Computed values

Task: estimate the DFT-LDA result for tetragonal lead titanate.
Answer: calculated Eg^dir 2.792 eV

Task: estimate the PET-MAD-S 1.6+D3(BJ) (machine-learned potential) result for ordered LiBr0.5Cl0.5 (No. 74).
Answer: relative energy vs. P4/mmm ordering -3.448 meV per atom

Task: estimate the PBE+U result for Al2In2O9V2 (No. 55).
Answer: E_form -2.51 eV per atom

Task: estimate the PET-MAD-S 1.6+D3(BJ) (machine-learned potential) result for O8SiSn2Ti (No. 156) (pressure: 1 GPa).
Answer: mean atomic volume 23.9 Å3/atom